DFT results

Compound	Symmetry	Method	Result
Mg2Hg2OF6	Fd-3m	r2SCAN	average net Bader charge per Mg atom 1.79 e; average net Bader charge per Hg atom 1.22 e; average net Bader charge per O atom -0.94 e; average net Bader charge per F atom -0.85 e
Ta6Co16Ge7	Fm-3m	r2SCAN	average net Bader charge per Ta atom 1.17 e; average net Bader charge per Co atom -0.34 e; average net Bader charge per Ge atom -0.22 e
monoclinic Au₄GeBi₅	C2/m, no. 12	r²SCAN+rVV10	average net Bader charge per Au atom -0.61 e; average net Bader charge per Ge atom 0.48 e; average net Bader charge per Bi atom 0.39 e
hexagonal GaNb₄C₂S	P6̄m2, no. 187	r2SCAN	average net Bader charge per Nb atom 1.44 e; average net Bader charge per Ga atom -0.72 e; average net Bader charge per C atom -1.89 e; average net Bader charge per S atom -1.26 e
monoclinic Au₂SeCl₆	C2/c, no. 15	r²SCAN+rVV10	average net Bader charge per Au atom 0.35 e; average net Bader charge per Se atom 1.31 e; average net Bader charge per Cl atom -0.33 e
orthorhombic Au₆Cu₅Fe	Immm, no. 71	r2SCAN	average net Bader charge per Fe atom 0.85 e; average net Bader charge per Cu atom 0.37 e; average net Bader charge per Au atom -0.45 e
VAlAsO	P4/nmm	r2SCAN	average net Bader charge per V atom 0.77 e; average net Bader charge per Al atom 2.37 e; average net Bader charge per As atom -1.38 e; average net Bader charge per O atom -1.77 e
cubic SnIrNiHf	F4̄3m, no. 216	r2SCAN	average net Bader charge per Hf atom 1.70 e; average net Bader charge per Ni atom -0.39 e; average net Bader charge per Ir atom -1.71 e; average net Bader charge per Sn atom 0.39 e
monoclinic Cu₂Pd₃Ti₄	C2/m, no. 12	r2SCAN	average net Bader charge per Ti atom 1.22 e; average net Bader charge per Pd atom -1.19 e; average net Bader charge per Cu atom -0.67 e
monoclinic Pb₃Te₂I₂	C2/m, no. 12	r²SCAN+rVV10	average net Bader charge per Pb atom 0.84 e; average net Bader charge per Te atom -0.73 e; average net Bader charge per I atom -0.53 e
monoclinic C₄H₁₀Cl₂S₂Zn	P2₁/c, no. 14	r²SCAN+rVV10	average net Bader charge per Zn atom 1.06 e; average net Bader charge per C atom -0.13 e; average net Bader charge per H atom 0.08 e; average net Bader charge per S atom -0.02 e; average net Bader charge per Cl atom -0.68 e
trigonal Rh₂Ba₅O₉	P321, no. 150	r2SCAN	average net Bader charge per Ba atom 1.55 e; average net Bader charge per Rh atom 1.47 e; average net Bader charge per O atom -1.19 e
trigonal Sc₂BaP₂	P3̄m1, no. 164	r²SCAN+rVV10	average net Bader charge per Ba atom 1.20 e; average net Bader charge per Sc atom 1.50 e; average net Bader charge per P atom -2.11 e
Heusler Ni₂LiGe	-	r2SCAN	average net Bader charge per Li atom 0.83 e; average net Bader charge per Ni atom -0.31 e; average net Bader charge per Ge atom -0.20 e
triclinic C₁₆H₁₀O₁₀Zn₂	P1̄, no. 2	r²SCAN+rVV10	average net Bader charge per Zn atom 1.40 e; average net Bader charge per H atom 0.30 e; average net Bader charge per C atom 0.42 e; average net Bader charge per O atom -1.26 e
tetragonal SnCaAs	P4/nmm, no. 129	r²SCAN+rVV10	average net Bader charge per Ca atom 1.44 e; average net Bader charge per Sn atom 0.05 e; average net Bader charge per As atom -1.50 e